Calculated properties

Compound, System, Method, Remark, Result
bare Co(0001), "surface Co atom (bonded to 9 Co, and to Cl and Ti of the adsorbate; 0.1 Å above the adsorbate-free surface's top heavy atom; one of 2 alike) beside the adsorbed product of the step TiCl3* → TiCl2* + Cl* (earlier: TiCl4 dissociates at its bond to Cl), coverage 1.19 per nm²", r²SCAN on r²SCAN+rVV10 geometries, the product may have lower forms, "Bader atomic charge q(Co) in the electronic ground state 0.08 e; final-state partial charge on Co from Bader analysis, including the charge of the core hole -0.03 e; Co local magnetic moment (spin part, ground state) 1.82 Bohr magnetons; spin moment on the cobalt atom in the core-hole final state 0.50 Bohr magnetons"
cobalt interstitial in amorphous Na₂Si₂O₅, "charge 0, mean over cells' lowest sites", r²SCAN, a learned potential made the glass, QTAIM charge of Co 0.34 e; net spin moment 1 Bohr magnetons
bare β-Si3N4(0001), "Co atom (bonded to 7 C, and to Si of the surface) of intact adsorbed CoCp(CO)2, coverage 0.67 per nm²", r²SCAN on r²SCAN+rVV10 geometries, "the surface is metastable, as it has a lower form", "Bader atomic charge q(Co) in the electronic ground state 0.34 e; final-state partial charge on Co from Bader analysis, including the charge of the core hole 0.19 e; core-hole-induced increase in the adsorbate's Bader electron count (overestimates CT) 0.53"